Simulation summary

CuPt-type In0.5Ga0.5P | the RPA on the rivals' mixture (on r2SCAN's orbitals) | energy relative to the competing phase assemblage in the random-phase approximation: 39 meV per atom
trigonal Ca1 O6 Si1 Te1 (#149) | the RPA on the rivals' mixture (on r2SCAN's orbitals) | energy relative to the competing phase assemblage in the random-phase approximation: -4 meV per atom
rhombohedral N2 Na1 Sn2 (#166) | the RPA on the rivals' mixture (on r2SCAN's orbitals) | energy relative to the competing phase assemblage in the random-phase approximation: 82 meV per atom
rhombohedral In1 N1 S3 Zn3 (#160) | the RPA on the rivals' mixture (on r2SCAN's orbitals) | energy relative to the competing phase assemblage in the random-phase approximation: 45 meV per atom
monoclinic Be2 Cd1 Te3 (#9) | the RPA on the rivals' mixture (on r2SCAN's orbitals) | energy relative to the competing phase assemblage in the random-phase approximation: 33 meV per atom
tetragonal Al2 Be1 N4 Si1 (#82) | the RPA on the rivals' mixture (on r2SCAN's orbitals) | energy relative to the competing phase assemblage in the random-phase approximation: 45 meV per atom